{"formula": "CuMg5(10-10)", "sg": "P-62m, No. 189", "case": "4.6 Å film", "xc": "DFT (r2SCAN)", "remark": "doubtful", "density of states within about 0.2 eV of the Fermi level [states/eV per atom]": 0.473}